Crystal; Case; Method; Remark; Result
alpha-quartz SiO2; H interstitial defect paired with substitutional Ge on the Si site, spin-polarized, total moment 1 μB at charge state 0 and 0 μB at charge state -1; DD-r²SCAN; "it has rearranged away from the named sites; one charge is never the lowest (negative U); such barriers missed their lab check, and real ones can be far lower"; "E_b,n (classical, CC diagram, q = 0 before capture) 1.73 eV; activation barrier for capture of an electron at charge 0, Marcus model 0.72 eV"
SiCl2I2(ads) → SiCl2I(ads) + I(ads) on CoSi2(110) with mixed Co/Si termination; -; optB88-vdW//rev-vdW-DF2; not checked against measurements; Δ_rE for separately adsorbed species -1.40 eV
layered hexagonal ZnO with Y donors on 4.17% of the cation sublattice and compensating metal-site vacancies on 2.08% of it, flat layers imposed; stress-free, Zn45Y2O48 SQS supercell, one configuration; r²SCAN+rVV10; -; "cell volume divided by the number of cation sites 22.56 Å³; ratio of lattice constants c/a 1.289"
In-Ga-Zn oxide (amorphous, 2:1:3 metal atomic ratio); "O atom (bonded to 4 Zn; 3.82 Å from the defect) at interstitial H (charge +1; as a hydroxyl; nearest metals In at 2.5 Å, In at 2.7 Å, In at 2.8 Å, Zn at 2.9 Å and Zn at 3.1 Å)"; DFT-r2SCAN; "not checked against measurements; a learned potential made the glass; without the cell's charged background, about 0.2 eV higher per unit of positive charge; with the core hole its sign may differ"; "O 1s binding energy shift without final-state effects, relative to the O average in the defect-free film 0.36 eV; O 1s BE shift (initial state only, same atom, defective minus pristine) -0.01 eV"